rev-vdW-DF2 run on Rh substituting for one Co atom at a depth of 3.8 Å in Si-terminated CoSi₂(111) finished: Rh height above the topmost atoms of the clean surface = -3.75 Å, shift of Rh from its lattice site = 0.03 Å, shortest Rh–Si distance = 2.42 Å, Bader net atomic charge Q(Rh) = -1.59 e, max. host atom displacement = 0.18 Å
rev-vdW-DF2 run on Rh in place of one Al atom 2.2 Å below the Al/Ir-terminated IrAl(110) surface finished: Rh height above the topmost atoms of the clean surface = -2.21 Å, shift of Rh from its lattice site = 0.04 Å, shortest Rh–Ir distance = 2.56 Å, shortest Rh–Al distance = 2.97 Å, Bader net atomic charge Q(Rh) = -0.06 e, max. host atom displacement = 0.10 Å